Computed values

| Compound | Space group | System | Theory | Remark | ΔE relative to the Cm configuration [meV atom⁻¹] |
|---|---|---|---|---|---|
| Hf2NbVN4 | P-1 | P-1 order with 80% unlike pairs | HSEsol | doubtful: it includes the strain energy of another functional's geometry | -7.875 |